DFT results

* Ga dangling bond back-bonded to three N atoms near the interface of Si$_{3}$N$_{4}$ on the polar faces of Al$_{0.25}$Ga$_{0.75}$N, site in Al$_{0.25}$Ga$_{0.75}$N, distance to interface 1 = 0.6 Å, Al$_{0.25}$Ga$_{0.75}$N(0001) metal face next to Si$_{3}$N$_{4}$: TASK (remark: one site in one model; a metastable level in HSE06; the same calculation in HSE06 failed its lab check on Si and SiC) (+1/0) charge transition level above the VBM of Al$_{0.25}$Ga$_{0.75}$N 2.35 eV